Computed values

LAK on r²SCAN geometries gives an H atom (neighbours In at 1.73 Å (which has 4 O), In at 2.01 Å (5 O); nearest O at 2.28 and 2.46 Å) at interstitial H (charge -1; as H on metal; nearest metals In at 1.7 Å, In at 2.0 Å, In at 3.0 Å, In at 3.3 Å and In at 3.4 Å) in amorphous ternary oxide containing indium and gallium in a mole ratio of 3 to 1 (remark: such values missed their lab check, which had only other elements; a learned potential made the glass; usually not the lowest form at this charge) a ²H quadrupole coupling C_Q (eQV_zz/h) of 0.086 MHz and an asymmetry η_Q of the quadrupole coupling tensor of 0.04.

HSE06 on r²SCAN geometries gives an H atom (neighbours In at 1.90 Å (which has 5 O), In at 1.95 Å (5 O); nearest O at 2.47 and 2.50 Å) at interstitial H (charge -1; as H on metal; nearest metals In at 1.9 Å, In at 2.0 Å, Zn at 2.3 Å, Zn at 2.8 Å and In at 3.2 Å) in amorphous 3:1:2 indium-gallium-zinc oxide (remark: such values missed their lab check, which had only other elements; a learned potential made the glass; usually not the lowest form at this charge; the sign means little, as η is near 1) a ²H quadrupole coupling C_Q (eQV_zz/h) of -0.036 MHz and an asymmetry η_Q of the quadrupole coupling tensor of 0.90.

LAK on r²SCAN geometries predicts that an H atom (of a hydroxyl; nearest O at 0.980 and 2.34 Å; its O has Zn at 2.00 Å (which has 4 O), In at 2.14 Å (5 O), In at 2.15 Å (5 O); H at 1.58 Å) at an O vacancy with two H 3.6 and 3.9 Å away (charge +2; as one H on metal and a hydroxyl; the missing O was bonded to 1 In and 3 Zn; the metals nearest to the vacant site are Zn at 1.7 Å, Zn at 2.2 Å, Zn at 2.2 Å, In at 2.5 Å and Zn at 3.0 Å) in amorphous 2:1:3 indium-gallium-zinc oxide (remark: such values missed their lab check, which had only other elements; a learned potential made the glass) has a ²H quadrupole coupling C_Q (eQV_zz/h) of 0.247 MHz and an asymmetry η_Q of the quadrupole coupling tensor of 0.05.

DFT-r2SCAN predicts that an H atom (neighbours Zn at 1.67 Å (which has 3 O), Zn at 1.68 Å (4 O); nearest O at 2.56 and 2.63 Å) at interstitial H (charge -1; as H on metal; nearest metals Zn at 1.7 Å, Zn at 1.7 Å, In at 3.2 Å, In at 3.2 Å and Zn at 3.5 Å) in amorphous 2:1:2 indium-gallium-zinc oxide (remark: such values missed their lab check, which had only other elements; a learned potential made the glass; usually not the lowest form at this charge; the sign means little, as η is near 1) has a ²H quadrupole coupling C_Q (eQV_zz/h) of 0.044 MHz and an asymmetry η_Q of the quadrupole coupling tensor of 0.94.

LAK on r²SCAN geometries gives an H atom (neighbours Ga at 1.69 Å (which has 4 O), Zn at 2.02 Å (3 O), Ga at 2.10 Å (4 O); nearest O at 2.43 and 2.45 Å) at an O vacancy with one H 2.0 Å away (charge -1; as H on metal; the missing O was bonded to 2 Ga and 2 Zn; the metals nearest to the vacant site are Ga at 1.5 Å, Zn at 1.6 Å, Ga at 2.0 Å, Zn at 2.7 Å and Zn at 2.8 Å) in amorphous Ga-Zn oxide (Ga:Zn = 2:1) (remark: such values missed their lab check, which had only other elements; a learned potential made the glass; metals trap two of the electrons) a ²H quadrupole coupling C_Q (eQV_zz/h) of 0.040 MHz and an asymmetry η_Q of the quadrupole coupling tensor of 0.36.

HSE06 on r²SCAN geometries predicts that an H atom (neighbours Ga at 1.53 Å (which has 3 O), Ga at 2.10 Å (5 O); nearest O at 2.30 and 2.45 Å) at an O vacancy with one H 3.9 Å away (charge -1; as H on metal; the missing O was bonded to 1 In, 2 Ga and 1 Zn; the metals nearest to the vacant site are Zn at 1.5 Å, Ga at 1.8 Å, Ga at 2.1 Å, Zn at 2.6 Å and In at 3.6 Å) in amorphous 2:3:1 indium-gallium-zinc oxide (remark: such values missed their lab check, which had only other elements; a learned potential made the glass; metals trap two of the electrons, and in HSE06 such forms are almost never as stable as charge +1) has a ²H quadrupole coupling C_Q (eQV_zz/h) of 0.090 MHz and an asymmetry η_Q of the quadrupole coupling tensor of 0.24.

DFT-r2SCAN gives an H atom (neighbours Ga at 1.61 Å (which has 3 O), In at 2.26 Å (5 O); nearest O at 2.65 and 2.67 Å) at an O vacancy holding one H (charge +1; as H on metal; the missing O was bonded to 3 In and 1 Ga; nearest metals Ga at 1.9 Å, In at 2.3 Å, In at 2.6 Å, In at 2.7 Å and Ga at 3.6 Å) in amorphous ternary oxide containing indium and gallium in a mole ratio of 1 to 1 (remark: such values missed their lab check, which had only other elements; a learned potential made the glass) a ²H quadrupole coupling C_Q (eQV_zz/h) of 0.067 MHz and an asymmetry η_Q of the quadrupole coupling tensor of 0.16.

LAK on r²SCAN geometries gives an H atom (neighbours In at 1.85 Å (which has 5 O), In at 2.05 Å (5 O), In at 2.13 Å (6 O); nearest O at 2.39 and 2.40 Å) at interstitial H (charge -1; as H on metal; nearest metals In at 1.8 Å, In at 2.0 Å, In at 2.1 Å, Ga at 3.2 Å and In at 3.5 Å) in amorphous ternary oxide containing indium and gallium in a mole ratio of 2 to 1 (remark: such values missed their lab check, which had only other elements; a learned potential made the glass; usually not the lowest form at this charge; the sign means little, as η is near 1) a ²H quadrupole coupling C_Q (eQV_zz/h) of -0.046 MHz and an asymmetry η_Q of the quadrupole coupling tensor of 0.88.

DFT-r2SCAN gives an H atom (neighbours Ga at 1.59 Å (which has 4 O); nearest O at 2.52 and 2.62 Å) at an O vacancy holding one H (charge +1; as H on metal; the missing O was bonded to 1 In and 2 Ga; nearest metals Ga at 2.0 Å, In at 2.1 Å, Ga at 2.2 Å, Ga at 3.1 Å and In at 3.6 Å) in amorphous 1:4:1 indium-gallium-zinc oxide (remark: such values missed their lab check, which had only other elements; a learned potential made the glass) a ²H quadrupole coupling C_Q (eQV_zz/h) of 0.071 MHz and an asymmetry η_Q of the quadrupole coupling tensor of 0.08.

HSE06 on r²SCAN geometries gives an H atom (of a hydroxyl; nearest O at 0.995 and 1.73 Å; its O has Zn at 2.05 Å (which has 5 O), In at 2.15 Å (5 O), In at 2.21 Å (5 O)) at interstitial H (charge -1; as a hydroxyl; nearest metals In at 2.5 Å, In at 2.5 Å, Zn at 2.5 Å, In at 2.6 Å and In at 2.7 Å) in amorphous 5:1:3 indium-gallium-zinc oxide (remark: such values missed their lab check, which had only other elements; a learned potential made the glass; it may ionize in a larger cell; metals trap two of the electrons, and in HSE06 such forms are almost never as stable as charge +1; includes a lasting rearrangement of the glass) a ²H quadrupole coupling C_Q (eQV_zz/h) of 0.200 MHz and an asymmetry η_Q of the quadrupole coupling tensor of 0.04.

LAK on r²SCAN geometries predicts that an H atom (neighbours Zn at 1.65 Å (which has 3 O), In at 1.82 Å (4 O); nearest O at 2.72 and 2.91 Å) at an O vacancy holding one H (charge +1; as H on metal; the missing O was bonded to 1 In and 2 Zn; nearest metals Zn at 1.8 Å, In at 2.1 Å, Zn at 2.4 Å, Zn at 3.4 Å and Zn at 3.5 Å) in amorphous ternary oxide containing indium and zinc in a mole ratio of 1 to 1 (remark: such values missed their lab check, which had only other elements; a learned potential made the glass; the structure isn't a minimum in HSE06) has a ²H quadrupole coupling C_Q (eQV_zz/h) of 0.064 MHz and an asymmetry η_Q of the quadrupole coupling tensor of 0.53.

HSE06 on r²SCAN geometries predicts that an H atom (neighbours Zn at 1.66 Å (which has 3 O), Zn at 1.71 Å (3 O); nearest O at 2.68 and 2.96 Å) at an O vacancy holding one H (charge +1; as H on metal; the missing O was bonded to 4 Zn; nearest metals Zn at 1.7 Å, Zn at 1.9 Å, Zn at 2.1 Å, Zn at 2.4 Å and Zn at 3.4 Å) in amorphous ternary oxide containing gallium and zinc in a mole ratio of 1 to 2 (remark: such values missed their lab check, which had only other elements; a learned potential made the glass) has a ²H quadrupole coupling C_Q (eQV_zz/h) of 0.053 MHz and an asymmetry η_Q of the quadrupole coupling tensor of 0.72.